DFT results

formula  symmetry  method  remark  magnetic moment [μB per atom]
orthorhombic Hf₃O₈Sn  Immm  DFT (r2SCAN)  -  0.00
rhombohedral C₅MoTi₃V  R3m  DFT (r2SCAN)  -  0.00
orthorhombic NiSmZn₂  Cmcm  DFT (r2SCAN)  4f moments left out  0.00
orthorhombic Be₂Se₃Zn  Imm2  DFT (r2SCAN)  -  0.00
orthorhombic In₂PbS₄  Pnma  DFT (r2SCAN)  -  0.00
hexagonal Ag₅Ba  P6/mmm  r²SCAN+rVV10  -  0.00
tetragonal Hg₂S₈Si₃  P4̄  r²SCAN+rVV10  -  0.00
Cs5Ga2  P4/mmm  DFT (r2SCAN)  the magnetic order is undecided  0.05
orthorhombic S₄Sc₂Sr  Pnma  hybrid DFT (HSE06)  -  0.00
Be2SiP2S  I-4m2  DFT (r2SCAN)  -  0.00
orthorhombic Al₅Co₆Si  Cmmm  DFT (r2SCAN)  -  0.00
Cs5NiO2(O2)2  P-1  r²SCAN+U  the magnetic order is undecided  0.08
trigonal MoS₂Te₂Zr  P3̄m1  rev-vdW-DF2  -  0.00
monoclinic BaS₅SeSrZr₂  P2₁/m  r²SCANh  -  0.00
tetragonal O₅V₂  P4₂/mbc  r²SCAN+rVV10  -  0.00
tetragonal C₈Nb₄Ti₃W  I4/mmm  DFT (r2SCAN)  -  0.00